Crystal  Symmetry  Case  Method  Remark  Surface formation energy [J m-2]
MgYAl4  P-3m1  (10-10) surface, 14.3 Å film  GGA-PBEsol  -  1.13
CoPt3  R-3m  (11-20) surface, 8.2 Å film  SOGGA  doubtful: it includes the strain energy of another functional's geometry  2.59
Y2IrNi  Amm2  (010) surface, 5.8 Å film  GGA-PBEsol  -  1.65
(10$\bar{1}$0)-oriented trigonal Ti$_3$TaSn$_2$ surface  P$\bar{3}$m1, #164  16.1-Å-thick slab  r2SCAN+SOC  doubtful: it includes the strain energy of another functional's geometry  1.76
(100)-oriented monoclinic InGa$_2$As$_3$ surface  C2, #5  18.4-Å-thick slab  SevenNet-l3i5 (machine-learned potential)  -  0.48
(001)-oriented rock-salt SrPo surface  -  10.1-Å-thick slab  GGA-PBEsol  -  0.31
(11$\bar{2}$0)-oriented trigonal ordered GaP$_{0.5}$Sb$_{0.5}$ surface  P3m1, #156  10.2-Å-thick slab  DFT-LDA  doubtful: it includes the strain energy of another functional's geometry  0.55
hcp Ru  P63/mmc  (10-11) surface, 10.2 Å film  EAM (force field)  -  2.98
(010)-oriented orthorhombic PdIn$_2$ surface  Fddd, #70  9.8-Å-thick slab  WC  doubtful: it includes the strain energy of another functional's geometry  0.93
(010)-oriented triclinic BaI$_4$ surface  P$\bar{1}$, #2  15.7-Å-thick slab  HSE12  doubtful: it includes the strain energy of another functional's geometry  0.15
(100)-oriented tetragonal MnAu$_3$ surface  I4/mmm, #139  4.0-Å-thick slab  DFT-LDA  doubtful: it includes the strain energy of another functional's geometry  1.89
(11$\bar{2}$0)-oriented rhombohedral ordered ZnS$_{0.2}$Se$_{0.6}$Te$_{0.2}$ surface  R3m, #160  8.0-Å-thick slab  WC  doubtful: it includes the strain energy of another functional's geometry  0.33